DFT results

formula  symmetry  system  theory  remark  activation energy of diffusion at a fixed vacancy concentration [eV]
TiAl3  I4/mmm  Mo migration by the vacancy mechanism, starting from Mo on Al's site and a vacancy of Al, whose lowest pair has Mo moved to Ti's site  RPBE on r2SCAN geometries  the same calculation in r2SCAN missed its lab check; a lower, disordered structure isn't counted; an upper bound  0.88
Mo3 Si1  Pm-3n  antimony diffusion via vacancies, replacing molybdenum, with a molybdenum-site vacancy as its partner  optB86b-vdW on r2SCAN geometries  the same calculation in r2SCAN missed its lab check; an upper bound  1.30